We ran B3LYP-D4/C-PCM with 12 explicit outer waters on the monoanion [Ga(C₁₀H₁₂N₂O₈)]⁻ in water solution (octahedral, singlet, ligand bound by 2 amine N and 4 carboxyl O; ligand, in any protonation state: ethylenediaminetetraacetate) (remark: a structure keeps a stray imaginary mode) and found that its dav(Ga–O_carboxyl) is 1.975 Å, its dav(Ga–N_amine) is 2.130 Å, its number of hydrogen bonds donated to outer-sphere water molecules is 0.00 and its number of HOH···solute hydrogen bonds from the outer waters is 8.